Q: What does r2SCAN meta-GGA give for orthorhombic Co₃Cu₂Ga₈ (Cmmm)?
A: The reflectance (λ = 450 nm) is 52 %, the reflectance (λ = 550 nm) is 48 %, the reflectance (λ = 633 nm) is 48 % and the reflectance (λ = 650 nm) is 48 %.

Q: What does r2SCAN+rVV10 give for triclinic C₃₂H₃₄N₂O₂S₂ (P-1)?
A: The hole effective mass at 16° from the a axis is 2.9 m_e and the hole effective mass mh* at 17° from the b* axis is 6.7 m_e.

Q: What does r2SCAN+rVV10 give for monoclinic Sr₅N₂Se₂ (C2/m)?
A: The calculated VBM–CBM gap is 1.00 eV.

Q: What does HSE06 hybrid DFT give for C20H24N2O6 (P-1)?
A: The calculated VBM–CBM gap is 3.59 eV.

Task: estimate the r2SCAN meta-GGA result for CoMnS4 (P21/c).
Answer: magnetization 0.25 T and DOS spin polarization at EF 67 %

Task: estimate the r2SCAN meta-GGA result for rhombohedral Rh₃In₃Sn (R-3m).
Answer: unscreened plasma frequency 4.52 eV, RMS Fermi velocity 5.61 ×10⁵ m/s, interconnect figure of merit ρλ 14.3 ×10⁻¹⁶ Ω m², plasma frequency along the direction where it is lowest 4.33 eV, ħω_p (max) 4.61 eV and best-axis ρλ 13.8 ×10⁻¹⁶ Ω m²

Q: What does r2SCAN meta-GGA give for Sc6Ti7Ni16 (Fm-3m)?
A: The ε′(633 nm) is 3.7 and the dielectric loss factor ε″ at 633 nm wavelength is 28.

Task: estimate the r2SCAN+U result for NaCoF4 (P21/c).
Answer: Néel point 123 K, T_ord (mean field) 263 K and Weiss temperature -270 K

Task: estimate the r2SCAN meta-GGA result for trigonal AgMgAlCl₆ (P-31c).
Answer: shortest Al–Cl bond length 2.34 angstrom, shortest Mg–Cl bond length 2.49 angstrom and shortest Ag–Cl bond length 2.77 angstrom

Task: estimate the r2SCAN meta-GGA result for SrPd3CuB (P6/mmm).
Answer: Fermi-level DOS projected onto Sr 4d orbitals (per eV per Sr atom) 0.19, Fermi-level DOS projected onto Pd 4d orbitals (per eV per Pd atom) 0.13, Fermi-level DOS projected onto Cu 3d orbitals (per eV per Cu atom) 0.076 and Fermi-level DOS projected onto B 2p orbitals (per eV per B atom) 0.30

Task: estimate the r2SCAN+rVV10 result for cubic Cs₂CdZnCl₆ (Fm-3m).
Answer: me* 0.27 m_e

Q: What does r2SCAN+rVV10 give for RbTl3U2Se6 (C2/m)?
A: The 4p-projected electron count per Rb site in the occupied bands is 6.0, the mean energy of the filled rubidium 4p states measured from the valence band edge is -10.90 eV, the 6s-projected electron count per Tl site in the occupied bands is 1.9, the mean energy of the filled thallium 6s states measured from the valence band edge is -5.00 eV, the 6p-projected electron count per Tl site in the occupied bands is 0.9 and the 6d-projected electron count per U site in the occupied bands is 2.3.

Q: What does r2SCAN meta-GGA give for BaNd2PtO5 (P4/mbm)?
A: The 2p-projected electron count per O site in the occupied bands is 5.0 and the mean energy of the filled oxygen 2p states measured from the valence band edge is -3.00 eV.

Task: estimate the r2SCAN+rVV10 result for RbCu2Br3 (Cmcm).
Answer: me*[010] 0.32 m_e, effective electron mass in the a direction 0.32 m_e and electron effective mass along the c axis 0.36 m_e

Task: estimate the r2SCAN meta-GGA result for monoclinic SrTiSiO₅ (C2/c).
Answer: electron effective mass along the c axis 0.80 m_e, me*[010] 16 m_e and electron effective mass m* parallel to the reciprocal axis a* 28 m_e

Task: estimate the r2SCAN+rVV10 result for C8H4Cl2S8 (C2/m).
Answer: average volume of carbon atoms by Bader partitioning 9.8 Å³, average volume of hydrogen atoms by Bader partitioning 5.2 Å³, average volume of sulfur atoms by Bader partitioning 21.3 Å³ and average volume of chlorine atoms by Bader partitioning 31.4 Å³